Within r2SCAN on HSE06 geometries, the Vac_Hf-Vac_O complex in polar orthorhombic hafnia [Pca21] (charge -1, spin 1/2, on the O site with 3 Hf at a mean 2.10 Å, about C1 symmetry, nucleus: Hf with 7 O at 2.03 to 2.25 Å, 2.08 Å from the atom with the most spin) (remark: this charge is never the stable one; the electron may be partly the host's own; the isotropic part lacks core polarization) is found to have an isotropic ¹⁷⁷Hf hyperfine coupling a of -21.3 MHz and an axial ¹⁷⁷Hf hyperfine coupling b (A∥ = a + 2b) of 0.52 MHz.